DFT results

compound; case; theory; remark; result
the gas-phase ligand exchange Co(CH2CHCH2)(CO)3 + AlCl3 → CoCl(CO)3 + Al(CH2CHCH2)Cl2; -; ωB97M-V//ωB97X-D3(BJ); not checked against measurements; "298 K reaction enthalpy 51.4 kJ/mol; molar Gibbs energy change on reaction at 100 °C and a pressure of 1 bar 28.7 kJ/mol; molar Gibbs energy change on reaction at 200 °C and a pressure of 1 bar 23.1 kJ/mol; molar Gibbs energy change on reaction at 300 °C and a pressure of 1 bar 17.6 kJ/mol; molar Gibbs energy change on reaction at 400 °C and a pressure of 1 bar 12.0 kJ/mol"
gas-phase reaction ZrCp2(OiPr)2 → ZrCp2(OH)(OiPr) + propene; -; r2SCAN-D4//PBE0-D3(BJ); not checked against measurements; ΔH_298K for the reaction 75.9 kJ/mol
gas-phase reaction Al(CH3CH(CH2)CH3)2Cl → AlH(CH3CH(CH2)CH3)Cl + CH3C(CH2)CH3; -; PBE0-D3(BJ); the same calculation in ωB97M-V missed its lab check; "ΔH_298K of reaction 119.3 kJ/mol; ΔS_reaction (T = 298 K, P = 1 bar) 179 J/(mol K)"
the gas-phase reaction La(NEtMe)3 → La(NHMe)(NEtMe)2 + C2H4; -; r2SCAN-D4//PBE0-D3(BJ); not checked against measurements; ΔH_298K for the reaction 91.2 kJ/mol
the gas-phase reaction CH3C(CH2)OH → CH2C(CH2)OH + H; -; r2SCAN-D4//PBE0-D3(BJ); not checked against measurements; ΔH_298K of reaction 353.1 kJ/mol
the gas-phase reaction Hf(MeCp)2(CH3)2 + B(OH)(OSiH3)2 → Hf(OB(OSiH3)2)(MeCp)2(CH3) + CH4; "second reactant: a molecular model of boron's hydroxyl; surface modeled: silica"; PW6B95-D3(BJ)//ωB97X-D3(BJ); not checked against measurements; 298 K reaction enthalpy -199.9 kJ/mol
gas-phase reaction TiCp2Et2 → TiCp2HEt + C2H4; -; r2SCAN-D4//PBE0-D3(BJ); not checked against measurements; ΔH_298K for the reaction 100.3 kJ/mol
gas-phase protolytic ligand exchange between NbCl5 and (CH3)2NNH2 forming Nb(CH3N(CH3)NH)Cl4 and HCl; -; CCSD(T)//ωB97X-D3(BJ); the same calculation in ωB97M-V missed its lab check on transition metals' reaction enthalpies; 298 K reaction enthalpy -47.7 kJ/mol
gas-phase reaction Al(CH3CH(CH2)CH3)2(Me-amd) → Al(CH3CH(CH2)CH2)(Me-amd) + CH3CH(CH3)CH3; Me-amd: N,N'-dimethylacetamidinate; CCSD(T)//PBE0-D3(BJ); not checked against measurements; ΔH_298K of reaction 93.4 kJ/mol
gas-phase reaction SiH2(NHtBu)2 → SiH2(NH2)(NHtBu) + Me2C=CH2; -; ωB97M-V//PBE0-D3(BJ); not checked against measurements; "ΔH_298K for the reaction 64.3 kJ/mol; Gibbs free energy of reaction at 298 K and 1 bar 6 kJ/mol; Gibbs free energy of reaction at 500 K and 1 bar -35 kJ/mol; Gibbs free energy of reaction at 700 K and 1 bar -76 kJ/mol"
ligand-exchange pathway from Ta(CH3)3Cl2 + Si2H6 to TaH(CH3)2Cl2 + CH3SiH2SiH3 in the gas phase; -; PW6B95-D3(BJ)//ωB97X-D3(BJ); not checked against measurements; 298 K reaction enthalpy -1.7 kJ/mol
gas-phase reaction Rh(acac)(cod) → Rh(CH3)(cod) + CH3C(O)CHCO; acac: acetylacetonate, cod: 1,5-cyclooctadiene; PBE0-D3(BJ); not checked against measurements; "ΔH_298K of reaction 305.1 kJ/mol; ΔS_reaction (T = 298 K, P = 1 bar) 223 J/(mol K)"
the gas-phase oxidative addition Ni(CO)3 + SiH2Cl2 → NiH(SiHCl2)(CO)3; -; ωB97M-V//ωB97X-D3(BJ); "this method missed its lab check on transition metals' reaction enthalpies; the bond is only partly broken in the product"; "298 K reaction enthalpy -27.0 kJ/mol; molar Gibbs energy change on reaction at 100 °C and a pressure of 1 bar 31.7 kJ/mol; molar Gibbs energy change on reaction at 200 °C and a pressure of 1 bar 48.3 kJ/mol; molar Gibbs energy change on reaction at 300 °C and a pressure of 1 bar 64.8 kJ/mol; molar Gibbs energy change on reaction at 400 °C and a pressure of 1 bar 81.3 kJ/mol"
gas-phase reaction Si(CH3)3(N(C(CH3)(NCH(CH3)2))(CH(CH3)2)) → Si(CH3)3(N(C(CH3)(NCHCH3))(CH(CH3)2)) + CH3; -; RPBE//PBE0-D3(BJ); not checked against measurements; ΔH_298K of reaction 246.0 kJ/mol
the gas-phase abstraction NiCl2 + H → NiCl + HCl; -; PBE0-D3(BJ)//ωB97X-D3(BJ); the same calculation in ωB97M-V missed its lab check on transition metals' reaction enthalpies; 298 K reaction enthalpy -62.8 kJ/mol
the gas-phase ligand exchange ScCl3 + Zn(C2H5)2 → Sc(C2H5)Cl2 + Zn(C2H5)Cl; -; ωB97M-V//ωB97X-D3(BJ); not checked against measurements; "298 K reaction enthalpy 32.3 kJ/mol; molar Gibbs energy change on reaction at 100 °C and a pressure of 1 bar 28.8 kJ/mol; molar Gibbs energy change on reaction at 200 °C and a pressure of 1 bar 27.8 kJ/mol; molar Gibbs energy change on reaction at 300 °C and a pressure of 1 bar 26.8 kJ/mol; molar Gibbs energy change on reaction at 400 °C and a pressure of 1 bar 25.7 kJ/mol"